{"compound": "bare Ni(111)", "system": "ordered monolayer of the phosphonic acid C12H24F3O3P (R-PO(OH)2 → RPO3H* + ½ H2, R = 12,12,12-trifluorododecyl), 3.85 molecules per nm², 1 per cell", "method": "rev-vdW-DF2", "remark": "this kind of calculation missed its lab check; such changes were mostly too negative", "coating-induced work function change [eV]": 0.27}
{"compound": "Ag(111) (clean surface)", "system": "ordered monolayer of the alcohol C10H5F17O (R-OH → RO* + ½ H2, R = 1H,1H,2H,2H-perfluorodecyl), 2.78 molecules per nm², 1 per cell", "method": "optB88-vdW on rev-vdW-DF2 geometries", "remark": "this kind of calculation missed its lab check; such changes were mostly too negative; noisy by about 0.05 eV", "coating-induced work function change [eV]": -0.08}